formula & space group & system & theory & remark & result \\
\hline
In3GaO6 & R-3 & O vacancy (V_O) diffusion, ion charge: -2, path: the easiest & r²SCAN on a learned potential's paths & The barrier in all three directions came out 0.08 eV below that of the easiest path, which can't be so. The two calculations differ in their size corrections or in the hops that they took to DFT, and both are that unsure & E_m 0.89 eV \\
double perovskite Sr2CdTeO6 & - & Sr vacancy (V_Sr) diffusion, ion charge: 2, path: the easiest & r²SCAN on a learned potential's paths & - & E_m 2.64 eV \\
β-molybdenum disilicide & P6222 & interstitial Si (Si_i) diffusion, path: the easiest & r²SCAN on a learned potential's paths & - & E_m 0.76 eV \\
4H-silicon carbide & - & interstitial Zn (Zn_i) diffusion, charge state 0 & DFT-HSE06 & this method missed its lab check & migration energy barrier E_m within the (0 0 1) plane 0.86 eV \\
Al2O3 & - & Fe migration by the interstitial mechanism, θ-phase, charge +3, unpaired electrons: 5 & RPA+ on r²SCAN's orbitals & this method missed its lab check & migration barrier along [0 1 0] 0.55 eV \\
zinc-blende indium(III) phosphide & F-43m & interstitial Pt (Pt_i) diffusion, charge state 0 & DFT-HSE06 & - & migration barrier for 3D diffusion 0.91 eV \\
Ni & Fm-3m & N migration by the interstitial mechanism, fcc & DFT-r2SCAN & - & migration barrier for 3D diffusion 1.25 eV \\
tetragonal STO & I4/mcm & O-vacancy-assisted migration of O-site F, charge state +3 & DFT-r2SCAN & The guest and the vacancy have formal charges of one sign, so they may repel, and be kept together only by the definition & migration barrier for 3D diffusion 0.57 eV; highest transition state energy for dopant hopping 0.55 eV \\
Sr2Cu3O5 & Cmmm & interstitial O (O_i) diffusion, ion charge: -2, path: the easiest & r²SCAN on a learned potential's paths & - & E_m 1.25 eV \\
cuprite copper(I) oxide & - & interstitial Li (Li_i) diffusion, charge state +1 & DFT-r2SCAN & this method missed its lab check & activation energy for 3D migration 0.10 eV \\
In2O3 & - & Sc migration by the vacancy mechanism, bixbyite, on In's site, paired with a vacancy of In, charge -3 & RPA+ on r²SCAN's orbitals & this method missed its lab check & activation energy for 3D migration 2.25 eV \\
rutile stannic oxide & - & interstitial N (N_i) diffusion, charge state +3 & RPA+ on HSE06's orbitals & this method missed its lab check & migration barrier along [0 0 1] 0.61 eV \\
zinc-blende ZnSe & - & interstitial Li (Li_i) diffusion, charge state +1 & RPA+ on HSE06's orbitals & this method missed its lab check & activation energy for 3D migration 0.51 eV \\
monoclinic hafnia & - & O vacancy (V_O) diffusion, charge state +2 & RPA+ on HSE06's orbitals & not checked against measurements & migration energy for a single jump over the shortest distance (2.53 Å) 0.87 eV \\
rutile titania & P42/mnm & interstitial Br (Br_i) diffusion, charge state -1 & DFT-HSE06 & In r2SCAN another form that isn't compact lies up to 0.2 eV below the one that the barrier counts from; The lowest form's or the saddle's largest moves, in the smaller cell and then in HSE06, add up to over 0.8 Å, so HSE06's value is less sure & migration barrier for 3D diffusion 1.26 eV \\
Sr2NiZn3 & Pmm2 & Zn vacancy (V_Zn) diffusion, path: the easiest & r²SCAN on a learned potential's paths & - & E_m 0.70 eV \\